First-principles data

Task: estimate the r2SCAN+rVV10//rev-vdW-DF2 result for the elementary step Rh(CO)<sub>2</sub>* + * → Rh(CO)* + CO* on Rh(211) (remark: this method puts whole depositions too far uphill; the slab's lower magnetic state isn't used).
Answer: reaction energy (each species adsorbed separately) -0.10 eV

Q: What does PBEsol (partly with r2SCAN force constants) + T-matrix and Boltzmann transport give for As on N's site in wurtzite GaN (space group P63mc) (charge +1, 1 unpaired electron, no free-carrier scattering, averaged over directions) (remark: the same calculation in r2SCAN missed its lab check on dopants that give free carriers; the defect's scattering is probably a little low; leaves out scattering by the defect's spin or reorientation; rough, as it's largely extrapolated to long waves; rough, as its electronic state depends on the k-points; sensitive to a small gap between the defect's levels)?
A: The lattice thermal conductivity at 300 K (1e21 defects/cm³) is 28.7 W/(m K).

Task: estimate the PBE0-D3(BJ)//ωB97X-D3(BJ) result for the gas-phase dissociative ionization e⁻ + AlMe2(dmp) → AlMe(dmp)⁺ + CH3 + 2 e⁻ (dmp: 3-dimethylaminopropyl) (remark: not checked against measurements).
Answer: thermochemical threshold energy at 0 K 8.22 eV

Q: What does r2SCAN give for an O atom (neighbours Ga at 1.84 Å (which has 4 O), Ga at 1.89 Å (3 O), Ga at 2.13 Å (4 O); 2.36 Å from the defect) at an O vacancy holding one H (charge 0; as H on metal; the missing O was bonded to 3 Ga; nearest metals Ga at 1.6 Å, Ga at 1.9 Å, Ga at 2.3 Å, Ga at 3.4 Å and Ga at 3.6 Å) in a-In-Ga-O (cation ratio In:Ga = 1:5) (remark: a learned potential made the glass; this form is never the stable one in HSE06)?
A: The net s spin on the atom (in its PAW sphere) is 0.005 electrons and the net p spin on the atom (in its PAW sphere) is 0.057 electrons.

Task: estimate the r2SCAN+rVV10//rev-vdW-DF2 result for the reaction cyclo[CH(SiCl)CHCHCHCH]* → (Cp)* + SiCl* on Co/Si-terminated CoSi2(110) (remark: not checked against measurements).
Answer: reaction energy (each species adsorbed separately) -0.48 eV

Q: What does PBEsol give for Be-doped rock-salt MgO (1 Be replacing Mg in 16 formula units) ((001) film at +1% biaxial strain, space group Cm, pseudocubic axes a ≤ b, single domain at 0 K and fixed strain) (remark: the same calculation in r2SCAN+rVV10 missed its lab check; r2SCAN+rVV10 misses the rise in permittivity seen in real (Be,Mg)O films)?
A: The mean static permittivity is 10.8, the static permittivity normal to the film is 9.70, the static permittivity along a is 11.4, the static permittivity along b is 11.4 and the static permittivity along c is 9.70.

Q: What does HSE06 on r2SCAN geometries give for hexagonal ZnO (P63mc) with Y substituting for 2.78% of the Zn atoms (1.2×10²¹ cm⁻³) (non-SOC calculation, ordered array of neutral impurities, host at its undoped r2SCAN lattice constants) (remark: this method missed its lab check)?
A: The optical effective mass along c (undoped host with as many electrons in rigid bands) is 0.435 m_e and the optical effective mass perpendicular to c (undoped host with as many electrons in rigid bands) is 0.453 m_e.

Task: estimate the rev-vdW-DF2 result for the decomposition of an adsorbed EtCp ligand to adsorbed cyclo[C(CHCH<sub>3</sub>)CHCHCHCH] and adsorbed H on Co(0001) (remark: this method missed its lab check).
Answer: activation barrier from the adsorbed reactant 0.44 eV

Q: What does r2SCAN+rVV10 give for the reaction Si-O + H2O → Si-OH + H-O of one molecule with one Si-O bond in low-k organosilicate glass (SiCOH) with a 1:1 CH3:Si ratio (Si<sub>22</sub>C<sub>22</sub>O<sub>33</sub>H<sub>66</sub> supercell) (scission of a representative 1.63 Å bond, with 3 O and 1 C around the attacked silicon and 2 Si subtending 130° at the leaving oxygen) (remark: this method missed its lab check on reaction energies; the glass is a bond-switching model)?
A: The free energy of reaction (each gas at 1 bar, 25 °C) is 0.54 eV, the free energy of reaction (each gas at 1 bar, 400 °C) is 1.15 eV and the free energy of reaction (each gas at 1 bar, 900 °C) is 1.92 eV.

Q: What does HSE06 on r2SCAN geometries give for an O atom (bonded to 4 In; 3.79 Å from the defect) at an O vacancy holding two H (charge 0; as two H on metals; the missing O was bonded to 4 In; nearest metals In at 1.8 Å, In at 2.4 Å, In at 2.5 Å, In at 3.1 Å and In at 3.7 Å) in glassy In<sub>2</sub>O<sub>3</sub> (remark: such values missed their lab check; a learned potential made the glass)?
A: The quadrupole coupling C_Q of ¹⁷O is -2.89 MHz.

Q: What does rev-vdW-DF2 give for CpH adsorbed on Si-terminated TaSi2(10-12)?
A: The zero-point energy change on adsorption is 0.05 eV, the net Bader charge on the adsorbate is -1.29 e, the work function change on adsorption (one adsorbate per 1.53 nm²) is -0.54 eV and the highest harmonic wavenumber of the adsorbate is 3108 cm-1.

Task: estimate the PBEsol result for PdAsS (space group P2<sub>1</sub>3, No. 198) (r2SCAN-relaxed structure).
Answer: ballistic conductance per area (across the (001) plane) 0.356 ×10¹⁵ S/m², ballistic conductance per area (across the (110) plane) 0.370 ×10¹⁵ S/m² and ballistic conductance per area (across the (111) plane) 0.389 ×10¹⁵ S/m²